DFT results

According to HSE06 on r2SCAN geometries, an O atom (bonded to 1 Ga and 2 Zn; 2.41 Å from the defect) at an O vacancy holding one H (charge -1; as H on metal; the missing O was bonded to 2 In and 1 Ga; nearest metals Ga at 1.5 Å, In at 1.8 Å, In at 2.3 Å, Zn at 3.1 Å and Zn at 3.2 Å) in amorphous InGaZnO$_4$ cooled from the melt at 3 K/ps (remark: such values missed their lab check; a learned potential made the glass; it may ionize in a larger cell; metals trap two of the electrons, and in HSE06 such forms are almost never as stable as charge +1) has a C_Q (e²qQ/h) of ¹⁷O of 5.08 MHz.